At the DFT-r2SCAN level, Lu4Sc2C3S3 (C2/c, #15) shows a computed lowest direct bandgap of 0.64 eV.
At the DFT-HSE06 level, lead mercury plutonium bromide (PbHgPuBr6) (P312, #149) shows a computed lowest direct bandgap of 1.00 eV.
At the DFT-HSE06 level, magnesium indium vanadium sulfide (MgInVS4) (Imma, #74) shows a computed lowest direct bandgap of 1.75 eV.
At the GW (G0W0@r²SCAN) level, SrZn(CN2)2 (Cmcm, #63) shows a computed lowest direct bandgap of 5.36 eV, a QP renormalization factor Z_VBM of 0.79, a renormalisation factor Z at the conduction-band minimum of 0.85, a computed band gap with SOC of 5.34 eV and a computed minimum vertical band gap in the presence of SOC of 5.36 eV.